Simulation summary

trigonal PdAgLiF$_{6}$ (space group #163) by r²SCAN → mean Bader basin volume (Li) 3.0 Å³, mean Bader basin volume (Ag) 18.2 Å³, mean Bader basin volume (Pd) 10.7 Å³, mean Bader basin volume (F) 14.2 Å³
phenakite-type Be$_{2}$GeO$_{4}$ by r²SCAN → mean electron mass 0.52 m_e
monoclinic VCa$_{4}$F$_{10}$ (space group #12) by HSE06 → calculated least direct gap 3.86 eV
monoclinic Ag$_{2}$CoSc$_{8}$ (space group #8) by r²SCAN → volume 21.8 Å³/atom